1. Cs2ZnSi (space group Cmcm): HISS K_0 14 GPa
2. HgPbSe2 (space group Pmc2_1, no. 26): r²SCAN conduction-band effective mass 0.47 mₑ
3. CaCdYZn (space group P4mm, no. 99): r²SCAN mean atomic volume 25.2 Å³/atom
4. Ga6N2P3As (space group P3m1): MACE-MPA-0 (machine-learned potential) (remark: without LO-TO splitting) ω_max(Γ) 504 cm-1
5. In2Al3AsBi4 (space group R3m, no. 160): HSE12s mean atomic volume 32.4 Å³/atom
6. BiCuSeTe (space group R-3m, no. 166): HSE calculated band-gap energy 0.93 eV
7. BaBi (space group P-62m, no. 189): PET-OMat-S (machine-learned potential) polycrystalline shear modulus in the Voigt-Reuss-Hill approximation 14.13 GPa, Hill Young's modulus E_H 34.82 GPa, single-crystal elastic constant C11 39.37 GPa, single-crystal elastic constant C12 23.09 GPa, single-crystal elastic constant C13 0.54 GPa, single-crystal elastic constant C33 68.25 GPa
8. MgScNO (space group P4/mmm), -1.2% uniaxial strain along [001]: PBEsol on HSE06 bands + spin-orbit coupling (remark: doubtful) electron mobility averaged over all directions at 300 K 446.4 cm2/V·s, μ_n (∥ stress, 300 K) 50.06 cm2/V·s, mean electron mobility transverse to the applied stress at 300 K 644.6 cm2/V·s, μ_p at 300 K (isotropic average) 289.8 cm2/V·s, 300 K mobility of holes in the loading direction 40.98 cm2/V·s, average hole mobility perpendicular to the stress at 300 K 414.3 cm2/V·s
9. ordered InP0.25As0.75 (space group Amm2, no. 38): GFN1-xTB (tight binding) mean atomic volume 27.7 Å³/atom
10. KAuH2 (space group R-3m, no. 166): PBEsol+D3 conduction-band effective mass 0.46 mₑ
11. ordered Sn0.875Si0.125 (space group R3m, no. 160), +1.5% isotropic strain within the (11-20) plane: HSE mean atomic volume 33.8 Å³/atom
12. TiZnAl (space group Immm, no. 71): HSE calculated band-gap energy 0.00 eV
13. NaAg5Po2F2 (space group I4/mmm, no. 139): DFT-LDA calculated band-gap energy 0.00 eV
14. Hg3ZnSTe3 (space group R3m), +2.4% biaxial strain in the (11-20) plane, other dimensions held: r²SCAN (remark: doubtful: the gap is so narrow that the bands may be crossed or inverted) calculated band-gap energy 0.12 eV
15. Li4AgCl5 (space group R3m, no. 160), +1% axial strain in the [1-100] direction: r2SCAN+D4 mean atomic volume 21.3 Å³/atom
16. ZrGeO4 (space group C222_1, no. 20): MGGAC (remark: doubtful) hole effective mass m_h* harmonically averaged over directions 2.993 mₑ